Calculated properties

V2Au in C2/m, -0.8% uniaxial strain along [001]; r2SCAN+SOC; density of states N(E) averaged over approximately E_F ± 0.2 eV: 0.945 states/eV per atom; total energy per atom referenced to zero strain: 0.328 meV per atom; tension-positive uniaxial stress: -0.856 GPa
Ag2CdSiSe4 in I-42m, +0.5% uniaxial strain along [001]; r²SCAN (remark: without LO-TO splitting); highest-frequency Γ mode without LO–TO splitting: 408 cm^-1
Rb2TlKH4 in Cmmm, on the lattice of CsRb2KH4; rev-vdW-DF2 (remark: without LO-TO splitting); highest-frequency Γ mode without LO–TO splitting: 720 cm^-1
H4GeNCl3 in R3, at 1 GPa; HSE06+D3; wavenumber of the lowest-lying optical phonon at the Brillouin zone centre (negative if imaginary): 54.96 cm^-1